compound, case, functional, remark, "binding energy of occupied level 30 (counted from the highest, with levels of like energy grouped) [eV]", "binding energy of occupied level 31 (counted from the highest, with levels of like energy grouped) [eV]", "binding energy of occupied level 32 (counted from the highest, with levels of like energy grouped) [eV]", "binding energy of occupied level 33 (counted from the highest, with levels of like energy grouped) [eV]"
gaseous SiCl3(iPr-amd), "name: trichloro(N,N'-diisopropylacetamidinato)silane", G0W0@ωB97X-D3(BJ)//ωB97X-D3(BJ), not checked against measurements, 25.2, 25.6, 27.6, 30.6